DFT results

| formula | space group | system | theory | remark | E_form [eV/atom] | observed |
|---|---|---|---|---|---|---|
| pyrite-type gold diantimonide | - | - | PBEsol | - | -0.10 | formation enthalpy = -19.5 kJ/mol, or -0.0674 eV/atom (298 K) |
| ordered Ga0.5Al0.5As0.5P0.5 | I212121, orthorhombic | - | r²SCAN | - | -0.59 | - |
| Au2MgPbSn2 | R3m, rhombohedral | - | PBE | doubtful: it includes the strain energy of another functional's geometry | -0.21 | - |
| FeB-type hafnium monosilicide | - | - | rVV10 | doubtful: it includes the strain energy of another functional's geometry | -0.69 | formation enthalpy = -0.737 eV/atom (298 K, listed as formation energy) |
| GeO4Ti | Pmmm, orthorhombic | - | PW91 | doubtful: it includes the strain energy of another functional's geometry | -2.33 | - |
| ordered In0.5GaAl0.5O3 | R3, rhombohedral | - | PBE+D3 | - | -2.06 | - |
| HfSTe | P3m1, trigonal | ultrathin sheet, thickness 1 layer | MACE-MPA-0 (machine-learned potential) | doubtful: it includes the strain energy of another functional's geometry | -1.21 | - |
| NaPb | P4/mmm | - | PBEsol | - | -0.15 | NaPb (I41/acd): formation enthalpy = -45.9 kJ/mol (298 K) |
| rock-salt TaC | Fm-3m | - | r²SCAN | doubtful: it includes the strain energy of another functional's geometry | -0.73 | formation enthalpy = -143.1 kJ/mol (cubic, 298 K) |
| ordered Mg0.5Zn0.5O | Cmmm, orthorhombic | - | LDA | - | -2.33 | - |
| wurtzite lithium iodide | - | - | PBE+D2 | doubtful: it includes the strain energy of another functional's geometry | -1.56 | LiI (cubic, Fm-3m): formation enthalpy = -271 kJ/mol, or -1.4 eV/atom |
| ordered Zn0.75Cd0.25Ge0.5Si0.5O3 | P1, triclinic | - | r²SCAN | - | -1.95 | - |
| BaMg2Pb2 | P4/nmm, tetragonal | - | PET-OMat-S (machine-learned potential) | - | -0.38 | - |
| LuAlO3 | Imma | - | MACE-MPA-0 (machine-learned potential) | - | -3.47 | - |
| N5Nb3 | Cmcm, orthorhombic | - | SevenNet-0 (machine-learned potential) | - | -0.82 | - |
| β-gallium(II) selenide | - | - | MS2 | doubtful: it includes the strain energy of another functional's geometry | -0.58 | GaSe (phase not stated): formation enthalpy = -161.2 kJ/mol |
| Al6Ga3In2P12Sc | P1, triclinic | - | r²SCAN | doubtful: it includes the strain energy of another functional's geometry | -0.62 | - |
| LaAl2Pb2 | P-3m1 | - | SevenNet-0 (machine-learned potential) | - | -0.15 | - |
| AsFe2S2Sb | P21, monoclinic | - | PBE | doubtful: it includes the strain energy of another functional's geometry | -0.37 | - |
| ordered BiSbSe1.5Te1.5 | Cm, monoclinic | - | PBEsol+D3(BJ) | doubtful: it includes the strain energy of another functional's geometry | -0.20 | - |
| ordered Ba0.5Sr0.5TiTe3 | P-6m2, hexagonal | - | PW91 | doubtful: it includes the strain energy of another functional's geometry | -1.02 | - |
| Al4CuRu | I422, tetragonal | - | vdW-DF-C09 | doubtful: it includes the strain energy of another functional's geometry | -0.27 | - |
| HfSe4Te2TiZr | Cm, monoclinic | - | PBE+D3(BJ) | - | -1.09 | - |
| lithium bismuthate | R-3c, rhombohedral | - | LDA | doubtful: it includes the strain energy of another functional's geometry | -1.52 | - |
| Se4SnZr | P2/m, monoclinic | ultrathin sheet, thickness 1 layer | PBE+D3(BJ) | - | -0.70 | - |
| ordered Sc0.6In0.2Al0.2N | I4mm, tetragonal | - | LDA | - | -1.62 | - |
| Hf2ZrSeS5 | - | sheet | PET-MAD-S 1.6 (machine-learned potential) | - | -1.77 | - |
| ordered Hf0.5Zr0.5MoS4 | Pm, monoclinic | - | r²SCAN+rVV10 | doubtful: it includes the strain energy of another functional's geometry | -1.26 | - |
| ordered ZnSe0.5Te0.5 | P3m1, trigonal | - | PBE+D3 | doubtful: it includes the strain energy of another functional's geometry | -0.53 | - |
| ordered Ta0.5Nb0.5As0.5P0.5 | Imm2, orthorhombic | - | MACE-MPA-0 (machine-learned potential) | - | -0.75 | - |
| Al2ClF5 | I4/mmm, tetragonal | - | vdW-DF-cx | doubtful: it includes the strain energy of another functional's geometry | -3.08 | - |
| Ge2BiSbTe2Se3 | Cm | - | LDA | doubtful: it includes the strain energy of another functional's geometry | -0.16 | - |